Simulation summary

compound, space group, system, method, remark, result
Al1 Ga5 N6, Cmmm, -, GFN1-xTB (tight binding), -, average volume per atom 10.9 Å³ per atom
HfSi2GeO8, Cmm2, -, DFT (PBEsol), -, bulk modulus 253 GPa
As1 Te1 Y1, P4/nmm, at 4.5 GPa, AM05, -, average volume per atom 23.0 Å³ per atom
LaIn2AuO6, P-1, -, MACE-MPA-0 (machine-learned potential), -, average volume per atom 14.3 Å³ per atom
Pb2 Se1 Te2 Zn1, I-4m2, -, DFT (r2SCAN), -, formation energy from the elements -0.37 eV atom⁻¹
SnSiS2Se2, C2, -, DFT (r2SCAN), -, mean Sn-site bond distance (CN = 4) 2.493 Å
Cs1 F6 Hg1 Y1, P312, "+2% uniaxial strain along [0001], other dimensions held", DFT (r2SCAN), -, "lowest zone-center optical phonon frequency (negative if imaginary) 51.34 cm^-1; relative permittivity ε_r (electronic contribution, averaged over directions) 2.064; long-wavelength index of refraction (isotropic average) 1.437; n_e − n_o -0.070"
Hf2 Hg1 Ti1, P4/mmm, -, DFT-LDA, -, formation energy from the elements -0.14 eV atom⁻¹
CdHgZn2S4, I-42m, -, DD-r²SCANH, -, computed minimum direct energy gap 2.379 eV
Ag1 Cu1 Ga2 O4, P-6m2, at 4.5 GPa, DFT (r2SCAN), without LO-TO splitting, maximum zone-center phonon frequency (no LO-TO splitting) 765 cm^-1
Be1 O4 Zn3, P-4m2, -, TASK, -, computed minimum direct energy gap 2.613 eV
Al1 Nb1 O6 Sr2, I4/m, +2.4% uniaxial strain along [110], HSE06+BSE, -, binding energy of the lowest Q = 0 exciton 0.655 eV; refractive index at 589 nm including excitonic effects 2.192